First-principles data

Experiment gives MoMnO4 (C2/m) a refractive index of 2.11 (mean index, strongly birefringent). At the PBEsol, on the structure from r2SCAN+U+rVV10, of the electrons alone, at long wavelengths level, wolframite-type MoMnO₄ in P2/c shows a n (PBEsol) of 3.190 and a PBEsol birefringence of 0.615.

At the PBEsol, on the structure from r2SCANh, of the electrons alone, at long wavelengths level, trigonal HfZnN₂ in P3m1 shows a n (PBEsol) of 2.898 and a PBEsol birefringence of 0.274.

According to PBEsol, on the structure from r2SCANh, of the electrons alone, at long wavelengths, monoclinic Al₂Sr₃As₄ in C2/c has a n (PBEsol) of 3.082 and a PBEsol birefringence of 0.154.